First-principles data

- Sc2VRh5B2 (P4/mbm): r2SCAN bulk elastic modulus 212 GPa
- Zr2MoPd (P4/mmm): r2SCAN bulk elastic modulus 151 GPa
- Ca4TiN4 (P-1): r²SCAN+rVV10 bulk elastic modulus 99 GPa
- Sr3AlSb3 (Cmce): r²SCAN+rVV10 bulk elastic modulus 39 GPa; vs experimental value: bulk modulus 34.2 GPa (speed of sound)
- Rb2CuSb (Cmcm): r²SCAN+rVV10 bulk elastic modulus 19 GPa
- TiRh2 (Pnma): r2SCAN bulk elastic modulus 231 GPa
- Hf4PdCu (Cmmm): PBEsol bulk elastic modulus 140 GPa
- Mg3MnRh4 (Im-3m): r2SCAN bulk elastic modulus 140 GPa
- Nb3Mo3AlSn (Pmm2): r²SCAN+rVV10 bulk elastic modulus 203 GPa
- BaZnGeSe4 (Ama2): r2SCAN bulk elastic modulus 29 GPa
- cesium perrhenate (I41/a): r2SCAN bulk elastic modulus 19 GPa
- Lu3Ir7B2 (R-3m): r2SCAN bulk elastic modulus 238 GPa
- HfSe5 (Cmcm): r²SCAN+rVV10 bulk elastic modulus 31 GPa
- NbIr2 (I41/amd): r2SCAN bulk elastic modulus 309 GPa
- Ti6Ga4N (C2221): r2SCAN bulk elastic modulus 132 GPa
- CsPN2 (C2/c): r2SCAN bulk elastic modulus 41 GPa
- olivine-type CaYGaO4: r2SCAN bulk elastic modulus 129 GPa
- NiInW2O8 (P1): r²SCAN+U bulk elastic modulus 174 GPa
- BaFe2O4 (Cmc21): r2SCAN bulk elastic modulus 74 GPa
- periclase (magnesium oxide): r2SCAN bulk elastic modulus 167 GPa; vs experimental value: bulk modulus 167 GPa (rock-salt, extrapolated to the athermal limit)
- V3Si2O8 (Pc): r²SCAN+U bulk elastic modulus 186 GPa
- YTa3O9 (P21/m): r2SCAN bulk elastic modulus 149 GPa
- NiUO4 (Imma): r²SCAN+U bulk elastic modulus 122 GPa
- Ba5La3Te8 (R-3m): r²SCAN+rVV10 bulk elastic modulus 42 GPa